DD-RSH-CAM gives Cu on Zr's site in HfZrO4 (Cmmm) (remark: less sure for a partly filled d or f shell; the carriers may be the host's own; a charge may not be stable; this method missed its lab check) a (3+/+) thermodynamic transition level above the valence band edge of 1.20 eV and a (3+/+) thermodynamic transition level below the conduction band edge of 5.32 eV.